Calculated properties

[PBE] AgSe [F-43m], Li substituting for Ag, 1 in 16: lattice constant a = 5.953 Å, mean distance from the doped site to its 4 nearest neighbours = 2.579 Å, change in volume per atom = -0.545 %
[r2SCAN+D3(BJ)] monoclinic In2Mg (010) surface [No. 12], 10.8 Å thick: calculated band gap = 0.00 eV
[PBE0@PBE] 4H-SiC (10-10) surface, 10.7-Å-thick slab passivated with hydrogen: ionization energy = 5.94 eV
[HSE06@PBE] trigonal AlGaN2 (11-20) surface [No. 156], 6.3 Å thick: calculated smallest direct gap = 3.533 eV
[PBE] wurtzite HgTe [P63mc], (10-10) surface, 4.0 Å film: surface energy = 0.09 J/m²
[HSE06@PBE] scheelite WSrO4 (001) surface, 11.8 Å thick: electron affinity = 2.20 eV
[PBEsol] monoclinic Sn2Si3Ge5 [No. 8], Sb_{Ge} center (site 2 of 5), 1/15 substitution (remark: doubtful): substitution energy = 0.57 eV
[PBE] trigonal Al3RhIr2 [No. 164]: density = 11.51 g/cm³, mean distance to the nearest neighbour = 2.603 Å, lattice constant a = 4.259 Å, lattice constant c = 5.220 Å, mean distance from Ir to its 8 nearest neighbours = 2.609 Å, mean distance from Rh to its 8 nearest neighbours = 2.607 Å
[PBEsol] orthorhombic SnTiS4 [No. 74]: volume = 21.4 Å³ per atom
[PBEsol] rhombohedral GaInO3 (0001) surface [No. 148], 14.3 Å thick: electron affinity = 4.64 eV
[PBEsol] orthorhombic Ta2O5 (010) surface [No. 65], 6.4 Å thick: ionization energy = 5.63 eV
[PBE] zincblende ScN, Cd_{Sc} center, 1/16 substitution (remark: doubtful: it includes the strain energy of another functional's geometry): substitution energy = 5.58 eV